HNMe2 adsorbed on β-Si3N4(0001) with 6.0 F and 6.0 NH per nm², undissociated, 0.67 molecules/nm² by r2SCAN+rVV10 => shortest N-H···N hydrogen bond length, from surface H to acceptor N 1.96 angstrom
Mo(CO)6(ads) on TiN(111) with oxygen termination (1 ML, next nitrogen sites) and an H:O ratio of 1:3 in the terminating layer, H being bound to O, undissociated, 1.08 molecules/nm² by r2SCAN+rVV10 (remark: an idealized termination) => shortest O-H···O hydrogen bond length, from surface H to acceptor O 1.96 angstrom
W(NtBu)2(NMe2)2 adsorbed on Si(100)-(2×1), with one OH and one H on each dimer, and every OH on the same side of the row, coverage 0.42 per nm², intact by r2SCAN+rVV10 => min. d(H···N), H-bond with surface O-H as the donor 1.93 angstrom, maximum change in W–N bond length upon adsorption 0.031 angstrom, maximum change in C–N bond length upon adsorption 0.012 angstrom
dichloro(tetramethylethylenediamine)cobalt adsorbed on hydroxylated α-Al2O3(0001), with 15.3 bridging OH per nm², undissociated, 0.73 molecules/nm² by r2SCAN+rVV10 => min. d(H···Cl), H-bond with surface O-H as the donor 2.40 angstrom, maximum change in Co–Cl bond length upon adsorption 0.028 angstrom, maximum change in Co–N bond length upon adsorption -0.015 angstrom
Hf(MeCp)2Me(OMe) adsorbed on amorphous SiO2 with 4.1 OH per nm², undissociated, 0.69 molecules/nm² by r2SCAN+rVV10 (remark: one small patch, and a learned potential made the glass; the surface is metastable, as it has a lower form) => shortest O-H···O hydrogen bond length, from surface H to acceptor O 1.56 angstrom, maximum change in Hf–O bond length upon adsorption 0.078 angstrom, maximum change in Hf–C bond length upon adsorption 0.041 angstrom, maximum change in C–O bond length upon adsorption 0.032 angstrom
HBr on anatase TiO2(101) fluorinated to 5.2 nm⁻² terminal F plus 5.2 nm⁻² bridging F, undissociated, 0.86 molecules/nm² by r2SCAN+rVV10 => Br-H(ads)···F hydrogen bond length (shortest, H···F) 2.15 angstrom, maximum change in Br–H bond length upon adsorption 0.003 angstrom
HF adsorption complex on OH-covered amorphous InGaZnO4, with 6.9 OH groups/nm², undissociated, 0.86 molecules/nm² by r2SCAN+rVV10 (remark: one small patch, and a learned potential made the glass; the surface is metastable, as it has a lower form; at best metastable, as a reacted form is lower in r2SCAN+rVV10; a bond of the surface opens) => F-H(ads)···O hydrogen bond length (shortest, H···O) 1.30 angstrom, maximum change in F–H bond length upon adsorption 0.149 angstrom
H2S/OH:4H-SiC(0001), with each top-layer Si bonded to a single OH, undissociated, 1.02 molecules/nm² by r2SCAN+rVV10 (remark: an idealized termination) => S-H(ads)···O hydrogen bond length (shortest, H···O) 2.18 angstrom, maximum change in S–H bond length upon adsorption 0.006 angstrom
HF adsorbed on GaAs(100)-(2×2), ending in As-S pairs, coverage 0.78 per nm², intact by r2SCAN+rVV10 => F-H(ads)···S hydrogen bond length (shortest, H···S) 2.16 angstrom, maximum change in F–H bond length upon adsorption 0.022 angstrom
H2O adsorbed on hydroxylated MgO(111), with 13.1 bridging OH per nm², coverage 1.09 per nm², intact by r2SCAN+rVV10 => shortest H···O hydrogen-bond distance in O-H···O, adsorbate as donor 1.69 angstrom, maximum change in O–H bond length upon adsorption 0.038 angstrom
HfCp(NMe2)3 adsorbed on amorphous Si2N2O with 1.7 NH2, 3.4 OH and 3.4 NH per nm², undissociated, 0.85 molecules/nm² by r2SCAN+rVV10 (remark: one small patch, and a learned potential made the glass; the surface is metastable, as it has a lower form) => shortest N-H···N hydrogen bond length, from surface H to acceptor N 2.38 angstrom, maximum change in Hf–C bond length upon adsorption 0.036 angstrom, maximum change in C–N bond length upon adsorption -0.011 angstrom
MeOH adsorbed on θ-TaN(0001), with a full layer of NH in the places of the next N, undissociated, 1.12 molecules/nm² by r2SCAN+rVV10 (remark: an idealized termination) => O-H(ads)···N hydrogen bond length (shortest, H···N) 2.29 angstrom, maximum change in C–H bond length upon adsorption 0.010 angstrom, maximum change in O–H bond length upon adsorption 0.010 angstrom, maximum change in C–O bond length upon adsorption -0.005 angstrom